formula & space group & case & method & remark & result \\
\hline
3C-gallium(III) phosphide & - & Mg incorporated on the Ga sublattice paired with H at an interstitial site, charge 0, Cs symmetry, atom: the defect's H, with 1 P and 1 Mg as neighbours & DFT (r2SCAN) & the cell may be too small & Einstein frequency along the stiffest axis (all other atoms fixed) 2496 cm-1; Einstein wavenumber along the intermediate principal axis (all other atoms fixed) 556 cm-1; Einstein wavenumber along the softest principal axis (all other atoms fixed) 374 cm-1 \\
volume diffusion of silicon in iridium & - & - & DFT-PBEsol & the same calculation in r2SCAN missed its lab check & migration energy of the substitutional silicon–iridium vacancy complex 1.88 eV \\
intermediate minimum along the reaction coordinate for Si–O scission by H$_3$PO$_4$ in the water-solvated SiO$_2$ model cluster Si(OSiH$_3$)(OH)$_2$-OSiH$_3$ & - & no further explicit waters, etchant at 1 mol/L, associative path; at this point: adduct & B3LYP-D4/C-PCM & - & Si-O bond distance (bond to the leaving group) 2.018 Å \\
α-Al2O3 & R-3c & Ga on Al's site next to Ga on Al's site, charge -1, spin 1/2, about C1 symmetry, nucleus: Ga with 6 O at 1.86 to 2.12 Å, part of the defect, 2.85 Å from the atom with the most spin & hybrid DFT (HSE06) & this charge is never the stable one & nuclear quadrupole coupling constant (NQCC) of gallium-69 10.1 MHz; EFG asymmetry parameter η 0.44; net unpaired spin inside the atomic Voronoi polyhedron 0.001 electrons; s-orbital spin population in the atom's PAW sphere 0.001 electrons; atomic p spin population ρ$_p$ (PAW sphere) -0.001 electrons; d contribution to the site's PAW-sphere spin magnetisation -0.001 electrons \\
zinc-blende ZnSe & F-43m & Pb on Zn's site, net spin 1 μB at charge +1 and 0 μB at charge 0 & r2SCAN + one-dimensional multiphonon theory with HSE06 coupling & from an extrapolated curve; other routes probably dominate; such values missed their lab check badly, and real capture can be far faster & direct non-radiative multiphonon capture cross-section for electrons at 300 K, defect initially in charge state +1 4.1e-23 cm² \\
reaction HI* → H* + I* on Ru(0001) precovered with 1.9 (MeCp) per nm² & - & 1.59 nm² cell & r2SCAN+rVV10//rev-vdW-DF2 & not checked against measurements & Δ$_r$E for separately adsorbed species -2.66 eV \\
amorphous In-Ga-Zn oxide (In:Ga:Zn = 1:2:1) & - & O atom (bonded to 2 In and 2 Zn; 3.04 Å from the defect) at an O vacancy with one H 3.5 Å away (charge -1; as H on metal; the missing O was bonded to 1 In and 2 Ga; the metals nearest to the vacant site are In at 1.5 Å, Ga at 1.7 Å, In at 2.6 Å, Ga at 2.9 Å and Ga at 3.2 Å) & HSE06 on r2SCAN geometries & such values missed their lab check; a learned potential made the glass; metals trap two of the electrons, and in HSE06 such forms are almost never as stable as charge +1; the sign means little, as η is near 1 & ¹⁷O quadrupolar coupling constant C_Q 1.88 MHz \\
single N atom on a freestanding 1H-WS$_2$ monolayer with one S vacancy in the top surface & - & - & rev-vdW-DF2 on r2SCAN+rVV10 geometries & r2SCAN+rVV10 missed the one such barrier measured; a lower path may be missing; the atom probably desorbs more easily than it passes; partly strain, at r2SCAN+rVV10's lattice constant & ΔE‡ for passage from above, landing-site reference 7.36 eV; E$_b$ (from below, from the landing site) 2.17 eV \\
C_i near the a-HfO$_2$/a-InGaZn$_4$O$_7$ interface & - & 4.5 Å into the amorphous InGaZn4O7 from interface 2, bonded to 3 O at charge +4, bonded to 1 Ga + 2 O at charge +2 & DFT (r2SCAN) & one site in one model; the glass itself may hold the carrier; not converged with the cell's size; the same calculation in HSE06 missed its lab check & +4/+2 CTL referenced to the VBM of amorphous InGaZn$_4$O$_7$ 1.22 eV \\
hexagonal La$_2$O$_3$, clean (0001) surface & - & ordered monolayer of the alcohol C8H18O (R-OH → RO* + H*, R = octyl, H* on a surface anion), 4.99 molecules per nm², 2 per cell & BEEF-vdW on rev-vdW-DF2 geometries & this kind of calculation missed its lab check; such changes were mostly too negative; includes a rearrangement of the surface & coating-induced work function change Δφ from the vacuum level shift under flat-band conditions -0.87 eV \\
otherwise H-covered Si(111) & - & band of the symmetric Si-H stretch of SiH3 bonded to Si (one mode per cell) at the reacting site after the step Si2H6(g) → Si2H5* + H* (at two neighbouring top atoms (bare Si and bare Si)), 1.2 nm² cell & DFT-PBEsol & not checked against measurements; the product may have lower forms & IR intensity per cell with the field normal to the surface 36 km/mol \\
SnF$_4$(001) facet & - & reaction Sn(NMe2)4* → Sn vacancy + Sn(NMe2)4(g) at a top Sn atom (originally bonded to 6 F), 1.65 nm² cell & RPBE//r2SCAN+rVV10 & not checked against measurements; a state may be metastable & E$_{des}$(etch product) 1.18 eV \\
(101) face of alpha-cristobalite SiO$_2$ carrying 4.9 hydroxyls per square nanometre as single silanols & - & O atom (in C6H15O6Si; bonded to C and Si; accepting an H bond from O; one of 3 alike) of the adsorbed product of the step O-Si(OEt)3* + O3 → O-Si(OEt)2(OCHMe-OOOH)* (earlier: Si(OEt)4 binds at O-H and loses OEt as EtOH), coverage 0.61 per nm² & r2SCAN ΔSCF on r2SCAN+rVV10 geometries & its lab check passed, but had no case like this; the product may have lower forms & O 1s BE (vs. E$_{vac}$ of the adsorbate-free surface, one-point calibration to experiment) 538.40 eV; O 1s core-level shift with respect to the substrate line 0.43 eV; O 1s core-level shift excluding final-state screening, relative to the same line of the substrate 0.50 eV; O 1s final-state shift vs. the substrate line -0.07 eV \\
ordered Mg$_{0.5}$Zn$_{0.5}$Se & P$\bar{4}$m2 & Na at an interstitial site, an ordered alloy & HSE06 + a hydrogenic model with r2SCAN's band mass & a lower state may be missing; the host's gap may be too narrow; this method missed its lab check & (0/+1) thermodynamic transition level above the valence band edge 2.90 eV; (0/+1) thermodynamic transition level below the conduction band edge 0.04 eV \\
Zn cluster with 5 atoms on Ti(0001) & - & lowest heaped or upright form & DFT-PBEsol & the program warned about an electronic state; the slab's magnetism may be an artefact; the heaped form may be barely stable, or a saddle & shortest Zn-Zn distance in the cluster 2.48 Å; distance to the nearest surface Ti atom 2.53 Å; sum of the Hirshfeld spin moments of the cluster atoms 0.0 Bohr magnetons; E$_{adh}$ (vs. isolated cluster at its as-adsorbed geometry, positive if bound) 7.65 eV \\
a single Ge adatom on bare WC(0001), ending in W & - & - & r2SCAN+rVV10 & - & d$_{min}$(adatom–W) at the saddle point of the lowest-energy hopping path 2.51 Å; z$_{TS}$ − z$_{top}$(clean) for the lowest-barrier hop 2.08 Å; Bader charge in the transition state (TS) of the easiest hop -0.30 e; adatom spin moment magnitude (Hirshfeld) at the lowest-barrier hopping saddle point 0.28 Bohr magnetons \\
the reaction N2H4* → NH2NH* + H* on Mo(321) precovered with 7.2 Cl per nm² & - & 1.11 nm² cell & harmonic transition-state theory on rev-vdW-DF2 & this method missed its lab check on clean surfaces' barriers; any barrier to entering the layer is left out & log10 of the reactive sticking coefficient at 300 °C, neglecting site blocking by the layer 0.0 \\
amorphous Ga-Zn oxide (Ga:Zn = 1:2) & - & O atom (bonded to 4 Zn at 1.86 to 2.08 Å), defect-free, quenched sample 6 & LAK on r2SCAN geometries & such values missed their lab check; a learned potential made the glass & ¹⁷O quadrupolar coupling constant C_Q 3.24 MHz \\
hydroxylated monoclinic HfO$_2$ ($\bar{1}$11) with terminal and bridging OH densities of 2.3 and 2.3 nm⁻² respectively & - & reaction OH* + N2H4 → NHNH2* + H2O (surface group's replacement), 1.31 nm² cell & rev-vdW-DF2//r2SCAN+rVV10 & not checked against measurements; the barrier may be largely the molecule's release from another site & forward barrier from the adsorbed state 0.87 eV; E(TS) − E(separated reactants) -0.76 eV; reverse barrier height measured from the adsorbed product state 0.10 eV; overall kinetic barrier (largest E$_{later}$ − E$_{earlier}$ over all pairs of states, counting desorption) 1.43 eV \\
amorphous In$_2$O$_3$ & - & In atom (with a share of the trapped electrons; neighbours O at 2.08, 2.09, 2.15 and 2.47 Å; nearest metal In at 2.82 Å; 4.18 Å from the defect) at interstitial H (charge -1; as a hydroxyl; nearest metals In at 2.5 Å, In at 2.6 Å, In at 2.8 Å, In at 2.9 Å and In at 3.3 Å) & LAK ΔSCF on r2SCAN geometries & not checked against measurements; a learned potential made the glass; it may ionize in a larger cell; metals trap two of the electrons, and in HSE06 such forms are almost never as stable as charge +1; without the cell's charged background, about 0.2 eV higher per unit of positive charge & In 3d chemical shift in binding energy, referenced to the average of all In sites in the defect-free film -0.34 eV \\
hafnium monocarbide (HfC) & Fm$\bar{3}$m & F at an interstitial site, F takes a site of C and pushes that atom out, under 1 bar each of HF and H2, if no compound forms & RPBE on rescaled r2SCAN geometries & not checked against measurements & log₁₀ solubility of F (F/host atomic ratio) at 100 °C -47.3; log₁₀ solubility of F (F/host atomic ratio) at 400 °C -27.7; log₁₀ solubility of F (F/host atomic ratio) at 800 °C -18.6 \\
yttrium and vanadium co-doped tetragonal-phase ZrO$_2$ (P42/nmc), at 3.12% and 3.12% of cation sites, respectively & - & stress-free, one quasi-random Zr30YVO64 cell & DFT (LDA) & the same calculation in r2SCAN+rVV10 missed its lab check & ΔE relative to the polar Pca2_1 phase -22.1 meV per formula unit \\
single Ti_Si substitution 0.3 Å below the Si-terminated (021) surface of C49-TiSi$_2$ & - & axes a < c < b & r2SCAN+rVV10 on rescaled rev-vdW-DF2 geometries & the same calculation in rev-vdW-DF2 missed its lab check on pure metals; the real surface would probably be partly covered by its own adatoms & energy to replace one silicon atom with titanium using the elemental solids as reservoirs 0.67 eV; impurity segregation energy, E(this site) − E(same site type 5.1 Å deep) -0.60 eV \\
the reaction HfCp2Cl2* + H* → HfCpCl2* + CpH* on Si-terminated HfSi(210) (axes b < c < a) & - & - & r2SCAN+rVV10//rev-vdW-DF2 & the same calculation in rev-vdW-DF2 missed its lab check; the path may rise further; a lower path, on which other bonds change too, may exist; only an estimate, as no saddle converged & ΔE‡ from the separately adsorbed reactants 1.57 eV \\
divanadium nitride (V$_2$N) & P$\bar{3}$1m & vacancy-mediated migration of Pt, on V's site, paired with a vacancy of V & optB86b-vdW on r2SCAN geometries & the same calculation in r2SCAN missed its lab check & diffusion activation energy at constant vacancy concentration 2.10 eV \\
orthorhombic (oIII, Pca2_1) ZrO$_2$ with 1.56% of its oxygen sites left vacant without charge compensation & - & (001) film at +2% biaxial strain, Zr32O63 cell, uniform polarization reversal with the polar and spacer layers swapping roles & HSE06 on r2SCAN+rVV10 geometries & - & calculated band gap (at the transition state) 2.08 eV \\
amorphous indium zinc oxide with an atomic In:Zn ratio of 5:1 & - & Zn atom (bonded to 4 O at 1.89 to 2.12 Å), defect-free, quenched sample 5 & r2SCAN with semicore states & such values missed their lab check; a learned potential made the glass; the sign means little, as η is near 1 & C_Q(⁶⁷Zn) -16.0 MHz \\
amorphous Ga-Zn oxide (Ga:Zn = 1:1) & - & Ga atom (bonded to 4 O; 3.80 Å from the defect) at an O vacancy holding two H (charge 0; as two H on metals; the missing O was bonded to 2 Ga and 1 Zn; nearest metals Ga at 1.8 Å, Ga at 1.9 Å, Zn at 2.4 Å, Zn at 2.6 Å and Ga at 3.4 Å) & DFT (r2SCAN) & not checked against measurements; a learned potential made the glass; includes a lasting rearrangement of the glass; with the core hole its sign may differ & ΔE$_B$(Ga 1s, initial state) with respect to the pristine-film Ga average -0.07 eV; Ga 1s binding energy shift in the initial-state approximation, relative to the same atom without the defect -0.03 eV \\
unpassivated GaN(10$\bar{1}$0) surface & - & reaction MeOH → OMe* + H* (dissociative adsorption), 0.99 nm² cell & RPBE//r2SCAN+rVV10 & not checked against measurements & reactant adsorption energy (negative if bound) -0.51 eV; energy of reaction, from isolated reactants to product -1.37 eV; reaction energy at the most stable site found, from separated reactants to product -1.60 eV \\
Er-substituted polar orthorhombic ZrO$_2$ with Er on 6.25% of cation sites and 1.56% of the O sites vacant to compensate it & - & (001) film at 0% biaxial strain, one quasi-random Zr30Er2O63 cell, uniform polarization reversal with oxygen crossing the cation planes, through Pbcm & DFT (r2SCAN) & not checked against measurements & polarization reversal barrier 148.2 meV per formula unit; energy difference between the reversed and initial states at fixed dopant positions 2.4 meV per formula unit; half the switched polarization along c 67.8 μC/cm² \\
gas-phase reaction TaMe5 + NH3 → TaMe4(NH2) + CH4 & - & - & transition-state theory on ωB97M-V//PBE0-D3(BJ) & not checked against measurements; the barrier from the reactants' complex may be much higher & log10(k$_{obs}$/s⁻¹) under pseudo-first-order conditions, 100 Pa co-reactant, 200 °C -2.7; log10(k$_{obs}$/s⁻¹) under pseudo-first-order conditions, 100 Pa co-reactant, 300 °C -1.9; log10(k$_{obs}$/s⁻¹) under pseudo-first-order conditions, 100 Pa co-reactant, 400 °C -1.3 \\
the reaction SiH3Cl* → SiH2Cl* + H* on Si-terminated NbSi2(10-12) precovered with 13.7 Si per nm² & - & 1.53 nm² cell & RPBE//rev-vdW-DF2 & the layer has a lower arrangement that the search missed; the reactant is unbound in this method, so this means little & reaction barrier measured from the adsorbed reactant 0.62 eV \\